Relaxed structures from a DFT study of iPrOH adsorbed on bare β-Si3N4(0001)

They can include metastable forms and reference structures, such as a clean host or a free molecule. Learned potentials proposed many of the starting structures, and made any amorphous part.

A slab (C3H26N60OSi45), relaxed in r2SCAN+rVV10 with the first 60 atoms held:
135
Lattice="13.1581 0 0 -6.5791 11.3953 0 0 0 28" pbc="T T F"
H 10.907 0.976 5
H 6.859 1.361 5
H 1.971 1.461 5
H 4.328 4.775 5
H 0.28 5.159 5
H 8.55 5.26 5
H -2.251 8.573 5
H 6.859 8.957 5
H 1.971 9.058 5
H 4.546 1.866 5.36
H -0.657 2.727 5.36
H 9.268 3.005 5.359
H -2.033 5.664 5.36
H 5.922 6.525 5.36
H 2.689 6.803 5.359
H 4.546 9.463 5.36
H -0.657 10.323 5.36
H -3.89 10.602 5.359
N 8.772 0 6.197
Si 10.487 0.212 6.197
Si 7.731 1.379 6.197
Si 1.52 2.207 6.197
N -0.203 2.392 6.197
N 4.609 2.426 6.197
N 8.752 2.779 6.197
N 2.193 3.798 6.197
Si 3.908 4.011 6.197
Si 1.152 5.177 6.197
Si 8.099 6.006 6.197
N -1.97 6.225 6.197
N 6.376 6.191 6.197
N 2.173 6.577 6.197
N -4.386 7.597 6.197
Si -2.672 7.809 6.197
Si 7.731 8.975 6.197
Si 1.52 9.804 6.197
N -0.203 9.989 6.197
N 4.609 10.023 6.197
N -4.406 10.375 6.197
N 4.386 0 7.649
N 10.985 1.02 7.649
N 1.97 1.372 7.649
N 6.782 1.406 7.649
Si 5.059 1.591 7.649
Si -1.152 2.42 7.649
Si 9.251 3.586 7.649
N -2.193 3.799 7.649
N 4.406 4.818 7.649
N 0.203 5.205 7.649
N 8.549 5.171 7.649
Si -1.52 5.389 7.649
Si 5.427 6.218 7.649
Si 2.672 7.384 7.649
N 4.386 7.597 7.649
N -2.173 8.617 7.649
N 1.97 8.969 7.649
N 6.782 9.003 7.649
Si 5.059 9.188 7.649
Si -1.152 10.017 7.649
Si -3.908 11.183 7.649
N 8.767 0 9.117
Si 10.497 0.187 9.071
Si 7.742 1.411 9.093
Si 1.486 2.207 9.073
N -0.234 2.359 9.113
N 4.65 2.418 9.11
N 8.737 2.823 9.114
N 2.192 3.798 9.118
Si 3.92 3.984 9.071
Si 1.167 5.205 9.073
Si 8.068 6.005 9.073
N -1.924 6.217 9.113
N 6.344 6.156 9.115
N 2.158 6.621 9.114
N -4.386 7.598 9.117
Si -2.657 7.781 9.072
Si 7.746 9.003 9.073
Si 1.489 9.808 9.069
N -0.235 9.954 9.115
N 4.652 10.015 9.113
N -4.422 10.421 9.115
N 10.9 1.034 10.538
N 2.015 1.441 10.549
N 4.314 4.832 10.543
N 0.236 5.128 10.545
N 8.606 5.241 10.542
N -2.258 8.623 10.55
N 6.816 8.923 10.548
N 2.011 9.037 10.544
N 4.383 -0.001 10.594
N 6.813 1.34 10.569
Si 5.08 1.581 10.626
Si -1.178 2.407 10.634
Si 9.25 3.604 10.64
N -2.192 3.799 10.585
Si -1.498 5.374 10.634
Si 5.402 6.206 10.636
Si 2.67 7.413 10.637
N 4.384 7.599 10.592
Si 5.082 9.179 10.636
Si -1.18 10.002 10.626
Si -3.913 11.21 10.638
Si 1.322 2.36 11.796
Si 3.853 3.777 11.784
Si 1.369 5.273 11.796
Si 7.907 6.145 11.792
Si -2.713 7.56 11.793
Si -5.201 9.058 11.795
Si 1.343 9.973 11.783
Si 3.862 11.373 11.779
Si 7.888 1.498 11.9
N -0.257 2.377 12.042
N 4.614 2.394 12.026
N 8.742 2.851 12.04
N -1.928 6.19 12.042
N 6.327 6.165 12.04
N 2.18 6.628 12.043
N -0.245 9.979 12.036
N 4.642 9.999 12.035
N -4.39 10.415 12.04
N 8.776 0.01 12.243
N 2.181 3.804 12.261
N 8.768 7.588 12.258
H 6.493 1.196 13.099
H -1.097 10.55 13.692
C 6.812 1.398 14.165
H 7.81 1.827 14.276
H 6.066 2.149 14.427
O -1.182 10.882 14.607
H 0.884 10.806 14.655
C 6.632 0.083 14.921
C 6.671 0.342 16.416
H 7.608 0.817 16.711
H 5.84 0.989 16.701
H -0.009 10.794 16.95

A slab (C3H26N60OSi45), relaxed in r2SCAN+rVV10 with the first 60 atoms held:
135
Lattice="13.1581 0 0 -6.5791 11.3953 0 0 0 28" pbc="T T F"
H 10.907 0.976 5
H 6.859 1.361 5
H 1.971 1.461 5
H 4.328 4.775 5
H 0.28 5.159 5
H 8.55 5.26 5
H -2.251 8.573 5
H 6.859 8.957 5
H 1.971 9.058 5
H 4.546 1.866 5.36
H -0.657 2.727 5.36
H 9.268 3.005 5.359
H -2.033 5.664 5.36
H 5.922 6.525 5.36
H 2.689 6.803 5.359
H 4.546 9.463 5.36
H -0.657 10.323 5.36
H -3.89 10.602 5.359
N 8.772 0 6.197
Si 10.487 0.212 6.197
Si 7.731 1.379 6.197
Si 1.52 2.207 6.197
N -0.203 2.392 6.197
N 4.609 2.426 6.197
N 8.752 2.779 6.197
N 2.193 3.798 6.197
Si 3.908 4.011 6.197
Si 1.152 5.177 6.197
Si 8.099 6.006 6.197
N -1.97 6.225 6.197
N 6.376 6.191 6.197
N 2.173 6.577 6.197
N -4.386 7.597 6.197
Si -2.672 7.809 6.197
Si 7.731 8.975 6.197
Si 1.52 9.804 6.197
N -0.203 9.989 6.197
N 4.609 10.023 6.197
N -4.406 10.375 6.197
N 4.386 0 7.649
N 10.985 1.02 7.649
N 1.97 1.372 7.649
N 6.782 1.406 7.649
Si 5.059 1.591 7.649
Si -1.152 2.42 7.649
Si 9.251 3.586 7.649
N -2.193 3.799 7.649
N 4.406 4.818 7.649
N 0.203 5.205 7.649
N 8.549 5.171 7.649
Si -1.52 5.389 7.649
Si 5.427 6.218 7.649
Si 2.672 7.384 7.649
N 4.386 7.597 7.649
N -2.173 8.617 7.649
N 1.97 8.969 7.649
N 6.782 9.003 7.649
Si 5.059 9.188 7.649
Si -1.152 10.017 7.649
Si -3.908 11.183 7.649
Si 10.501 0.185 9.073
Si 7.745 1.404 9.073
Si 1.491 2.213 9.071
N -0.234 2.358 9.113
N 4.655 2.418 9.112
N 8.735 2.823 9.114
N 2.194 3.803 9.117
Si 3.927 3.985 9.092
Si 1.169 5.205 9.072
Si 8.071 6.01 9.068
N -1.925 6.215 9.115
N 6.349 6.159 9.111
N 2.159 6.624 9.116
N -4.385 7.6 9.118
Si -2.654 7.781 9.073
Si 7.747 9.005 9.072
Si 1.489 9.804 9.073
N -0.233 9.951 9.113
N 4.658 10.015 9.116
N -4.422 10.42 9.114
N 2.194 11.394 9.115
N 10.892 1.033 10.548
N 6.814 1.315 10.541
N 2.025 1.443 10.539
N 0.238 5.128 10.545
N 8.611 5.248 10.539
N -2.256 8.627 10.545
Si 5.075 1.582 10.636
Si -1.173 2.405 10.637
Si 9.247 3.614 10.635
N 10.963 3.796 10.596
N 4.331 4.825 10.568
Si -1.495 5.374 10.638
Si 5.406 6.203 10.622
Si 2.672 7.412 10.639
N 4.39 7.599 10.595
N 6.82 8.926 10.55
N 2.023 9.041 10.55
Si 5.085 9.178 10.638
Si -1.175 10.007 10.634
Si -3.906 11.216 10.633
N -2.193 11.394 10.584
Si 7.941 1.474 11.794
Si 1.337 2.367 11.781
Si 1.387 5.253 11.785
Si 7.932 6.175 11.78
Si -2.696 7.575 11.796
Si -5.193 9.077 11.792
Si 1.326 9.963 11.791
Si 3.867 11.369 11.793
Si 3.924 3.812 11.894
N -0.243 2.369 12.035
N 4.683 2.405 12.033
N 8.721 2.85 12.039
N -1.935 6.191 12.042
N 6.349 6.175 12.024
N 2.184 6.619 12.042
N -0.253 9.97 12.041
N 4.643 9.993 12.043
N -4.392 10.436 12.043
N 2.197 3.793 12.249
N 8.768 0.009 12.259
N -4.376 7.61 12.262
H 4.586 5.101 13.108
H 6.766 4.094 13.461
C 4.395 4.764 14.17
H 4.099 3.719 14.279
O 6.71 4.065 14.425
H 3.596 5.427 14.499
H 6.058 6.019 14.644
C 5.735 4.995 14.866
C 5.589 4.809 16.362
H 5.241 3.799 16.587
H 6.558 4.951 16.839
H 4.885 5.53 16.778

A slab (C3H26N60OSi45), relaxed in r2SCAN+rVV10 with the first 60 atoms held:
135
Lattice="13.1581 0 0 -6.5791 11.3953 0 0 0 28" pbc="T T F"
H 10.907 0.976 5
H 6.859 1.361 5
H 1.971 1.461 5
H 4.328 4.775 5
H 0.28 5.159 5
H 8.55 5.26 5
H -2.251 8.573 5
H 6.859 8.957 5
H 1.971 9.058 5
H 4.546 1.866 5.36
H -0.657 2.727 5.36
H 9.268 3.005 5.359
H -2.033 5.664 5.36
H 5.922 6.525 5.36
H 2.689 6.803 5.359
H 4.546 9.463 5.36
H -0.657 10.323 5.36
H -3.89 10.602 5.359
N 8.772 0 6.197
Si 10.487 0.212 6.197
Si 7.731 1.379 6.197
Si 1.52 2.207 6.197
N -0.203 2.392 6.197
N 4.609 2.426 6.197
N 8.752 2.779 6.197
N 2.193 3.798 6.197
Si 3.908 4.011 6.197
Si 1.152 5.177 6.197
Si 8.099 6.006 6.197
N -1.97 6.225 6.197
N 6.376 6.191 6.197
N 2.173 6.577 6.197
N -4.386 7.597 6.197
Si -2.672 7.809 6.197
Si 7.731 8.975 6.197
Si 1.52 9.804 6.197
N -0.203 9.989 6.197
N 4.609 10.023 6.197
N -4.406 10.375 6.197
N 4.386 0 7.649
N 10.985 1.02 7.649
N 1.97 1.372 7.649
N 6.782 1.406 7.649
Si 5.059 1.591 7.649
Si -1.152 2.42 7.649
Si 9.251 3.586 7.649
N -2.193 3.799 7.649
N 4.406 4.818 7.649
N 0.203 5.205 7.649
N 8.549 5.171 7.649
Si -1.52 5.389 7.649
Si 5.427 6.218 7.649
Si 2.672 7.384 7.649
N 4.386 7.597 7.649
N -2.173 8.617 7.649
N 1.97 8.969 7.649
N 6.782 9.003 7.649
Si 5.059 9.188 7.649
Si -1.152 10.017 7.649
Si -3.908 11.183 7.649
N 8.774 0.005 9.118
Si 10.508 0.186 9.092
Si 7.749 1.406 9.071
Si 1.492 2.21 9.069
N -0.23 2.362 9.11
N 4.652 2.416 9.114
N 8.739 2.825 9.115
N 2.193 3.8 9.12
Si 3.924 3.983 9.074
Si 1.168 5.208 9.074
Si 8.067 6.006 9.073
N -1.923 6.217 9.114
N 6.346 6.154 9.113
N 2.16 6.62 9.113
N -4.386 7.596 9.117
Si -2.657 7.783 9.073
Si 7.744 9.002 9.074
Si 1.492 9.809 9.071
N -0.233 9.956 9.112
N 4.655 10.015 9.114
N -4.422 10.42 9.114
N 6.816 1.333 10.543
N 2.021 1.441 10.542
N 4.324 4.83 10.545
N 8.598 5.24 10.55
N -2.262 8.628 10.547
N 6.814 8.919 10.544
N 2.023 9.037 10.538
N 10.917 1.026 10.568
Si 5.084 1.577 10.636
Si -1.177 2.411 10.614
Si 9.248 3.614 10.637
N -2.192 3.803 10.593
N 0.241 5.134 10.551
Si -1.494 5.383 10.637
Si 5.404 6.209 10.634
Si 2.674 7.417 10.633
N 4.387 7.597 10.584
Si 5.074 9.181 10.643
Si -1.172 10.001 10.636
Si -3.907 11.206 10.636
N -2.193 11.394 10.591
Si 7.964 1.453 11.784
Si 1.36 2.375 11.783
Si 3.885 3.78 11.798
Si 1.383 5.28 11.797
Si 7.905 6.163 11.793
Si -2.712 7.572 11.795
Si -5.211 9.069 11.793
Si 1.336 9.96 11.78
Si 10.501 0.015 11.895
N -0.226 2.42 12.015
N 4.639 2.392 12.04
N 8.768 2.816 12.039
N -1.94 6.193 12.041
N 6.326 6.172 12.042
N 2.19 6.637 12.043
N -0.244 9.966 12.035
N 4.667 9.996 12.043
N -4.406 10.429 12.041
N 2.193 11.388 12.243
N 2.205 3.813 12.261
N 8.767 7.602 12.26
H 11.142 1.268 13.11
H -0.727 3.045 13.694
C 11.019 1.044 14.213
H 10.112 0.48 14.422
H 10.17 3.005 14.379
H 11.907 0.474 14.487
O -0.937 3.104 14.648
C 10.991 2.442 14.844
C 10.756 2.326 16.338
H 9.786 1.875 16.55
H 11.54 1.725 16.801
H 10.783 3.322 16.78

A slab (C3H26N60OSi45), relaxed in r2SCAN+rVV10 with the first 60 atoms held:
135
Lattice="13.1581 0 0 -6.5791 11.3953 0 0 0 28" pbc="T T F"
H 10.907 0.976 5
H 6.859 1.361 5
H 1.971 1.461 5
H 4.328 4.775 5
H 0.28 5.159 5
H 8.55 5.26 5
H -2.251 8.573 5
H 6.859 8.957 5
H 1.971 9.058 5
H 4.546 1.866 5.36
H -0.657 2.727 5.36
H 9.268 3.005 5.359
H -2.033 5.664 5.36
H 5.922 6.525 5.36
H 2.689 6.803 5.359
H 4.546 9.463 5.36
H -0.657 10.323 5.36
H -3.89 10.602 5.359
N 8.772 0 6.197
Si 10.487 0.212 6.197
Si 7.731 1.379 6.197
Si 1.52 2.207 6.197
N -0.203 2.392 6.197
N 4.609 2.426 6.197
N 8.752 2.779 6.197
N 2.193 3.798 6.197
Si 3.908 4.011 6.197
Si 1.152 5.177 6.197
Si 8.099 6.006 6.197
N -1.97 6.225 6.197
N 6.376 6.191 6.197
N 2.173 6.577 6.197
N -4.386 7.597 6.197
Si -2.672 7.809 6.197
Si 7.731 8.975 6.197
Si 1.52 9.804 6.197
N -0.203 9.989 6.197
N 4.609 10.023 6.197
N -4.406 10.375 6.197
N 4.386 0 7.649
N 10.985 1.02 7.649
N 1.97 1.372 7.649
N 6.782 1.406 7.649
Si 5.059 1.591 7.649
Si -1.152 2.42 7.649
Si 9.251 3.586 7.649
N -2.193 3.799 7.649
N 4.406 4.818 7.649
N 0.203 5.205 7.649
N 8.549 5.171 7.649
Si -1.52 5.389 7.649
Si 5.427 6.218 7.649
Si 2.672 7.384 7.649
N 4.386 7.597 7.649
N -2.173 8.617 7.649
N 1.97 8.969 7.649
N 6.782 9.003 7.649
Si 5.059 9.188 7.649
Si -1.152 10.017 7.649
Si -3.908 11.183 7.649
Si 10.488 0.187 9.055
Si 7.742 1.413 9.074
Si 1.496 2.202 9.075
N -0.232 2.354 9.112
N 4.651 2.423 9.109
N 8.745 2.817 9.116
N 2.189 3.799 9.11
Si 3.916 3.985 9.07
Si 1.165 5.201 9.073
Si 8.064 6.007 9.076
N -1.927 6.215 9.108
N 6.335 6.153 9.119
N 2.156 6.624 9.118
N 8.761 7.591 9.113
Si -2.671 7.782 9.069
Si 7.744 9.011 9.119
Si 1.478 9.8 9.073
N -0.235 9.955 9.116
N 4.63 10.013 9.114
N -4.418 10.417 9.105
N 2.187 11.394 9.133
N 10.909 1.028 10.523
N 6.799 1.339 10.538
N 2.036 1.437 10.537
N 4.295 4.831 10.546
N 0.237 5.116 10.546
N 8.592 5.23 10.547
N -2.265 8.625 10.53
N 4.379 0.002 10.572
Si 5.057 1.573 10.626
Si -1.157 2.423 10.63
Si 9.257 3.622 10.632
N -2.187 3.801 10.595
Si -1.499 5.395 10.639
Si 2.659 7.402 10.644
N 4.381 7.598 10.637
N 2.012 9.04 10.56
N 6.816 8.963 10.579
Si 5.124 9.142 10.56
Si -1.208 9.998 10.627
Si 5.41 6.183 10.65
Si -3.92 11.169 10.652
Si 10.338 0.09 11.77
Si 7.891 1.488 11.807
Si 1.337 2.315 11.799
Si 3.865 3.761 11.79
Si 1.374 5.246 11.794
Si 7.914 6.186 11.79
Si -2.758 7.577 11.775
Si 1.275 9.943 11.787
N -0.249 2.346 12.04
N 4.661 2.396 12.04
N 8.813 2.776 12.032
N 6.331 6.091 12.041
N -1.924 6.226 12.025
N 2.17 6.615 12.049
N -0.295 9.982 12.049
N 4.573 10.073 11.958
N -4.427 10.425 12.025
Si 7.757 9.119 12.089
N 8.762 7.6 12.242
N 8.708 0.003 12.283
N 2.186 3.778 12.261
H 4.684 9.555 12.825
O 6.667 9.002 13.301
H 4.809 7.523 14.349
H 7.261 7.351 14.385
C 6.792 8.326 14.558
C 5.386 8.099 15.076
H -4.512 9.306 15.071
H 4.892 9.058 15.259
C 7.654 9.147 15.497
H 7.199 10.126 15.666
H 5.404 7.548 16.017
H 7.764 8.64 16.457

A slab (C3H26N60OSi45), relaxed in r2SCAN+rVV10 with the first 60 atoms held:
135
Lattice="13.1581 0 0 -6.5791 11.3953 0 0 0 28" pbc="T T F"
H 10.907 0.976 5
H 6.859 1.361 5
H 1.971 1.461 5
H 4.328 4.775 5
H 0.28 5.159 5
H 8.55 5.26 5
H -2.251 8.573 5
H 6.859 8.957 5
H 1.971 9.058 5
H 4.546 1.866 5.36
H -0.657 2.727 5.36
H 9.268 3.005 5.359
H -2.033 5.664 5.36
H 5.922 6.525 5.36
H 2.689 6.803 5.359
H 4.546 9.463 5.36
H -0.657 10.323 5.36
H -3.89 10.602 5.359
N 8.772 0 6.197
Si 10.487 0.212 6.197
Si 7.731 1.379 6.197
Si 1.52 2.207 6.197
N -0.203 2.392 6.197
N 4.609 2.426 6.197
N 8.752 2.779 6.197
N 2.193 3.798 6.197
Si 3.908 4.011 6.197
Si 1.152 5.177 6.197
Si 8.099 6.006 6.197
N -1.97 6.225 6.197
N 6.376 6.191 6.197
N 2.173 6.577 6.197
N -4.386 7.597 6.197
Si -2.672 7.809 6.197
Si 7.731 8.975 6.197
Si 1.52 9.804 6.197
N -0.203 9.989 6.197
N 4.609 10.023 6.197
N -4.406 10.375 6.197
N 4.386 0 7.649
N 10.985 1.02 7.649
N 1.97 1.372 7.649
N 6.782 1.406 7.649
Si 5.059 1.591 7.649
Si -1.152 2.42 7.649
Si 9.251 3.586 7.649
N -2.193 3.799 7.649
N 4.406 4.818 7.649
N 0.203 5.205 7.649
N 8.549 5.171 7.649
Si -1.52 5.389 7.649
Si 5.427 6.218 7.649
Si 2.672 7.384 7.649
N 4.386 7.597 7.649
N -2.173 8.617 7.649
N 1.97 8.969 7.649
N 6.782 9.003 7.649
Si 5.059 9.188 7.649
Si -1.152 10.017 7.649
Si -3.908 11.183 7.649
N 8.773 0 9.117
Si 10.501 0.181 9.067
Si 7.747 1.404 9.071
Si 1.503 2.186 9.13
N -0.228 2.357 9.113
N 4.652 2.416 9.111
N 8.744 2.817 9.113
N 2.196 3.786 9.118
Si 3.919 3.982 9.069
Si 1.172 5.19 9.068
Si 8.064 6.007 9.072
N -1.931 6.21 9.112
N 6.345 6.158 9.113
N 2.154 6.617 9.109
N -4.385 7.596 9.123
Si -2.655 7.781 9.073
Si 7.749 9.005 9.072
Si 1.484 9.805 9.071
N -0.236 9.956 9.116
N 4.655 10.014 9.113
N -4.419 10.417 9.109
N 10.908 1.032 10.541
N 6.819 1.33 10.544
N 4.315 4.836 10.532
N 0.235 5.117 10.534
N 8.588 5.225 10.543
N -2.241 8.607 10.548
N 6.807 8.908 10.539
N 2.019 9.044 10.543
N 4.384 0.005 10.59
N 1.951 1.406 10.62
Si 5.08 1.584 10.632
Si -1.182 2.421 10.572
Si 9.245 3.609 10.633
N -2.195 3.801 10.607
Si -1.486 5.385 10.631
Si 5.395 6.204 10.63
Si 2.661 7.411 10.632
N 4.377 7.597 10.587
Si 5.08 9.168 10.632
Si -1.183 10.003 10.639
Si -3.914 11.203 10.64
Si 7.954 1.464 11.791
Si 3.852 3.785 11.78
Si 1.407 5.25 11.756
Si 7.895 6.122 11.799
Si -2.712 7.555 11.794
Si 7.953 9.004 11.783
Si 1.322 9.95 11.792
Si 3.862 11.357 11.776
N -0.209 2.382 11.981
N 4.666 2.425 12.022
N 8.775 2.816 12.044
N -1.927 6.181 12.046
N 6.315 6.166 12.04
N 2.153 6.641 12.03
N -0.256 9.984 12.046
N 4.647 9.991 12.036
N -4.319 10.305 12
Si 1.483 2.162 12.124
N 2.195 3.812 12.229
N 8.768 7.545 12.267
N 2.19 11.392 12.255
H -0.679 2.776 12.79
O 1.789 1.38 13.469
H 4.365 0.635 13.831
H -3.308 10.723 14.283
H 3.825 3.014 14.548
C 3.649 0.302 14.583
C 2.518 1.302 14.703
C 3.003 2.661 15.172
H 2.201 3.4 15.166
H 1.78 0.929 15.421
H 4.156 0.215 15.546
H 3.377 2.569 16.193
